Calculated properties

Crystal	Space group	Theory	Result
Y3In3ZrSe8	R-3m	r2SCAN+rVV10	E(VB) − E(VB−1) 0.78 eV
Zr2Ir2In	P4/mbm, #127	r²SCAN	imaginary part of the interband dielectric function at 3 eV 17; imaginary part of the interband dielectric function at 5 eV 14
BaSb2F12	P-1, #2	r2SCAN+rVV10	formation energy -2.9 eV atom⁻¹
PdAu2F6	P-1	HSE06	computed bandgap energy 1.9 eV
Bi3B5O12	Pnma, #62	r2SCAN+rVV10	C44 34.0 GPa; C55 37.3 GPa; C66 20.5 GPa
La3FeWO6S3	P6_3/m, #176	r²SCAN	c-axis electron effective mass 2.0 m₀
SrCaLaSbO6	Pc, #7	r²SCAN	n-type DOS effective mass 0.65 m₀; CB effective density of states at room temperature 1.3e+19 cm^-3; ΔE to next CB 0.22 eV; m_h 6.0 m₀; effective hole mass for density of states calculations 8.5 m₀; valence band effective density of states N_v at room temperature 6.2e+20 cm^-3
LaRhCuGaSn	P4/nmm, #129	r²SCAN	Cu 3d orbital occupancy per atom 9.7; occupied Cu 3d band centre relative to E_F -3.27 eV; Ga 4s orbital occupancy per atom 1.3; occupied Ga 4s band centre relative to E_F -6.55 eV; Ga 4p orbital occupancy per atom 2.4; occupied Ga 4p band centre relative to E_F -2.44 eV
PdAl6Ge2	P-62m, #189	r²SCAN	minimum aluminum–germanium bond distance d_min 2.55 Å; minimum palladium–aluminum bond distance d_min 2.57 Å
CaY2HfN4	P2/m, #10	r²SCAN	spectral reflectance R(λ) at 450 nm 25 %; spectral reflectance R(λ) at 550 nm 27 %; spectral reflectance R(λ) at 633 nm 29 %; spectral reflectance R(λ) at 650 nm 29 %
Pd4Zn8In	Pmm2, #25	r²SCAN	L* value 85; color coordinate a* 0.00; b* coordinate in CIELAB colour space 7; C*_ab 7
K3NaPa2Te6	C2/m, #12	r2SCAN+rVV10	effective mass of electrons 18.00 m₀
CuP3O9	Cc	r²SCAN	C46 3.8 GPa
ScV2B6	P6/mmm	r²SCAN	total magnetic moment per atom 0.0 μB/atom
Y2SnS4	Fd-3m, #227	r2SCAN+rVV10	E(VB) − E(VB−1) 0.00 eV
Sc6Mg5In	Cmmm, #65	r²SCAN	average volume per atom 23 Å³ per atom